First-principles data

GGA-PBEsol gives monoclinic ordered Mg0.25Cd0.25Hg0.25Zn0.25S in Pm, no. 6 an aggregate shear-wave velocity V_S of 2.034 km/s and a θ_D^el of 240.3 K.
r²SCAN predicts that tetragonal SnAl2Se in I-42d, no. 122 (constrained to the Al2SnTe lattice) (remark: without LO-TO splitting) has a highest phonon wavenumber at q = 0 (without LO–TO splitting) of 313 cm^-1.